Simulation summary

| crystal | system | theory | remark | shortest bond length Hf-O [Å] | longest bond length Hf-O [Å] | bond length Hf-N (to the adsorbate) [Å] |
|---|---|---|---|---|---|---|
| hydroxylated monoclinic HfO2(-111), with 2.3 terminal OH and 2.3 bridging OH per nm² | surface Hf atom (bonded to 6 O, and to N of the adsorbate; 1.8 Å below the adsorbate-free surface's top heavy atom) beside the adsorbed product of the step O-Zr(C5H5)(NMe2)2* + H2O → O-Zr(C5H5)(NMe2)(OH)* + HNMe2 (earlier: ZrCp(NMe2)3 binds at O-H and loses NMe2 as HNMe2), coverage 0.76 per nm² | r2SCAN+rVV10 | the product may have lower forms | 2.09 | 2.27 | 2.42 |